First-principles data

At the ωB97M-V/SMD//B3LYP-D4 with no outer waters level, the aqueous conversion of [Ni(C5H7O2)(OH)(H2O)3] (octahedral, triplet, ligand bound by 2 carbonyl O) to [Ni(C5H7O2)(OH)(H2O)2] (square pyramidal, triplet, ligand bound by 2 carbonyl O) (balanced by liquid water; ligand, in any protonation state: acetylacetonate) (remark: not checked against measurements) shows a standard Gibbs free energy change at 25 °C of 5.7 kJ/mol. At the ωB97M-V/SMD//B3LYP-D4 with no outer waters level, the aqueous conversion of [NbO(O2)(OH)3(H2O)]²⁻ (distorted pentagonal bipyramidal, singlet, ligand bound by 2 O) to [Nb(O2)(OH)5]²⁻ (pentagonal bipyramidal, singlet, ligand bound by 2 O) (balanced by liquid water; ligand, in any protonation state: peroxide) (remark: not checked against measurements) shows a standard Gibbs free energy change at 25 °C of 3.6 kJ/mol. At the r2SCAN-D4/SMD//B3LYP-D4 with no outer waters level, the aqueous conversion of [Ga(CH3S)(H2O)5]²⁺ (octahedral, singlet, ligand bound by 1 thiol S) to [Ga(CH3S)(H2O)4]²⁺ (trigonal bipyramidal, singlet, ligand bound by 1 thiol S) (balanced by liquid water; ligand, in any protonation state: methanethiolate) (remark: not checked against measurements) shows a standard Gibbs free energy change at 25 °C of 19.5 kJ/mol. According to r2SCAN-D4/SMD//B3LYP-D4 with no outer waters, the aqueous conversion of [Ge(C2H3O2)(OH)3(H2O)] (trigonal bipyramidal, singlet, ligand bound by 1 carboxyl O) to [Ge(C2H3O2)(OH)3] (tetrahedral, singlet, ligand bound by 1 carboxyl O) (balanced by liquid water; ligand, in any protonation state: acetate) (remark: not checked against measurements) has a standard Gibbs free energy change at 25 °C of -11.4 kJ/mol. According to ωB97M-V/SMD//B3LYP-D4 with no outer waters, the aqueous conversion of [MoO2F3(H2O)]⁻ (distorted octahedral, singlet) to [MoO2F3]⁻ (trigonal bipyramidal, singlet) (stoichiometry completed with H₂O(l)) (remark: not checked against measurements) has a standard Gibbs free energy change at 25 °C of -5.1 kJ/mol. At the ωB97M-V/SMD//B3LYP-D4 with no outer waters level, the aqueous conversion of [Sn(H2O)6]⁴⁺ (octahedral, singlet) to [Sn(H2O)7]⁴⁺ (capped trigonal prismatic, singlet) (stoichiometry completed with H₂O(l)) (remark: not checked against measurements) shows a standard Gibbs free energy change at 25 °C of 7.9 kJ/mol. According to ωB97M-V/SMD//B3LYP-D4 with no outer waters, the aqueous conversion of [NbO(C2H4NO2)(OH)3]⁻ (distorted octahedral, singlet, ligand bound by 1 amine N and 1 carboxyl O) to [NbO2(C2H4NO2)(OH)]⁻ (trigonal bipyramidal, singlet, ligand bound by 1 amine N and 1 carboxyl O) (balanced by liquid water; ligand, in any protonation state: glycinate) (remark: not checked against measurements) has a standard Gibbs free energy change at 25 °C of 15.7 kJ/mol. According to ωB97M-V/SMD//B3LYP-D4 with no outer waters, the aqueous conversion of [Sn(NO3)(H2O)3]⁺ (roughly square pyramidal, singlet, ligand bound by 2 O) to [Sn(NO3)(H2O)4]⁺ (square pyramidal, singlet, ligand bound by 1 O) (balanced by liquid water; ligand, in any protonation state: nitrate) (remark: not checked against measurements) has a standard Gibbs free energy change at 25 °C of 17.5 kJ/mol. At the r2SCAN-D4/SMD//B3LYP-D4 with no outer waters level, the aqueous conversion of [Fe(C4H5NO4)(H2O)3]⁺ (octahedral, sextet, ligand bound by 1 amine N and 2 carboxyl O) to [Fe(C4H5NO4)(H2O)4]⁺ (capped trigonal prismatic, sextet, ligand bound by 1 amine N and 2 carboxyl O) (balanced by liquid water; ligand, in any protonation state: iminodiacetate) (remark: not checked against measurements) shows a standard Gibbs free energy change at 25 °C of 16.8 kJ/mol. According to PBE0-D3(BJ)/SMD//B3LYP-D4 with no outer waters, the aqueous conversion of [Sc(H2PO4)(H2O)5]²⁺ (octahedral, singlet, ligand bound by 1 phosphoryl O, protonated at phosphoryl O ×2) to [Sc(H2PO4)(H2O)6]²⁺ (capped trigonal prismatic, singlet, ligand bound by 1 phosphoryl O, protonated at phosphoryl O ×2) (balanced by liquid water; ligand, in any protonation state: phosphate) (remark: not checked against measurements) has a standard Gibbs free energy change at 25 °C of 14.4 kJ/mol. At the r2SCAN-D4/SMD//B3LYP-D4 with no outer waters level, the aqueous conversion of [CuF3(H2O)]⁻ (square planar, doublet) to [CuF3(H2O)2]⁻ (square pyramidal, doublet) (stoichiometry completed with H₂O(l)) (remark: not checked against measurements) shows a standard Gibbs free energy change at 25 °C of 3.5 kJ/mol. According to ωB97M-V/SMD//B3LYP-D4 with no outer waters, the aqueous conversion of [Fe(CN)5(H2O)]³⁻ (octahedral, singlet, ligand bound by 5 C) to [Fe(CN)5]³⁻ (trigonal bipyramidal, quintet, ligand bound by 5 C) (balanced by liquid water; ligand, in any protonation state: cyanide) (remark: not checked against measurements; a species may have a lower form) has a standard Gibbs free energy change at 25 °C of 44.2 kJ/mol. At the r2SCAN-D4/SMD//B3LYP-D4 with no outer waters level, the aqueous conversion of [Co(S2O3)(H2O)5] (octahedral, quartet, ligand bound by 1 S) to [Co(S2O3)(H2O)4] (octahedral, quartet, ligand bound by 1 S and 1 sulfuryl O) (balanced by liquid water; ligand, in any protonation state: thiosulfate) (remark: not checked against measurements) shows a standard Gibbs free energy change at 25 °C of 6.2 kJ/mol. At the r2SCAN-D4/SMD//B3LYP-D4 with no outer waters level, the aqueous conversion of [Cd(C6H4O2)(H2O)3] (distorted square pyramidal, singlet, ligand bound by 2 phenolic O) to [Cd(C6H5O2)(OH)(H2O)] (seesaw, singlet, ligand bound by 1 phenolic O and 1 phenolic OH, protonated at coordinated phenolic O) (balanced by liquid water; ligand, in any protonation state: catecholate) (remark: not checked against measurements) shows a standard Gibbs free energy change at 25 °C of 20.8 kJ/mol. According to LC-ωPBE-D3(BJ)/SMD//B3LYP-D4 with no outer waters, the aqueous conversion of [TiOF3(OH)]²⁻ (distorted square pyramidal, singlet) to [TiF3(OH)3]²⁻ (octahedral, singlet) (stoichiometry completed with H₂O(l)) (remark: not checked against measurements) has a standard Gibbs free energy change at 25 °C of 27.4 kJ/mol. According to LC-ωPBE-D3(BJ)/SMD//B3LYP-D4 with no outer waters, the aqueous conversion of [Cu(C2H3N3)(H2O)2]⁺ (distorted T-shaped, singlet, ligand bound by 1 ring N, protonated at ring N) to [Cu(C2H3N3)(H2O)2]⁺ (T-shaped, singlet, ligand bound by 1 ring N, protonated at ring N) (ligand, in any protonation state: 1,2,4-triazole) (remark: not checked against measurements) has a standard Gibbs free energy change at 25 °C of 6.1 kJ/mol.